Computed values

GW (G₀W₀@r2SCAN) predicts that barium hexafluorotitanate (R-3m) (-1.2% strain applied along the [11-20] axis) has a calculated smallest valence-to-conduction band gap at the same k-point of 8.652 eV.

WC predicts that rock-salt BaTe (Fm-3m) (+1.5% biaxial strain in the (001) plane, other dimensions held) has an E(ε) − E(0) of 4.510 meV/atom and an average in-plane stress (tensile positive) of 1.118 GPa.

hybrid DFT (HSE06) predicts that Sr3Na3AsSb2 (P-62m) (P = 1.5 GPa) has a volume of 29.2 A^3/atom.

SevenNet-0 (machine-learned potential) predicts that PtCs2I2Br2 (Pmm2) has a heat of formation of -1.21 eV atom⁻¹.

DFT-PBEsol predicts that ordered Ga0.4In0.6N (R3m) has a heat of formation of -0.15 eV atom⁻¹.

RPA@r2SCAN gives KHI2 (R-3m) a heat of formation of -0.89 eV atom⁻¹.

DFT (r2SCAN) gives AgRh5 (P4/mmm) (P = 4 GPa) a volume of 14.1 A^3/atom.

DFT-PBEsol gives InAl3PSb3 (Pmm2) an electron effective mass of 0.10 mₑ.

PET-MAD-S 1.6 (machine-learned potential) predicts that MgCd2HgS4 (Pm) has a lowest zone-center optical phonon frequency (negative if imaginary) of 28.81 1/cm.

DFT-PBEsol gives Al2CuV (P4/mmm) a mean density of states in a window of roughly ±0.2 eV centred on E_F of 0.409 states/eV per atom, a ⟨v_F⟩ of 3.765 10⁵ m/s, a Voigt–Reuss–Hill shear modulus of 90.27 GPa, an E_VRH of 224.1 GPa, a c11 of 245.3 GPa and a c12 of 89.79 GPa.

DFT (r2SCAN) predicts that Cr7Ge (Pm-3) (-0.5% (001) biaxial strain) has a mean density of states in a window of roughly ±0.2 eV centred on E_F of 0.762 states/eV per atom, an E(ε) − E(0) of 1.009 meV/atom and an average in-plane stress (tensile positive) of -2.847 GPa.

DFT (r2SCAN) gives ZrSi5C4Ge2 (P3m1) a lowest zone-center optical phonon frequency (negative if imaginary) of 26.27 1/cm.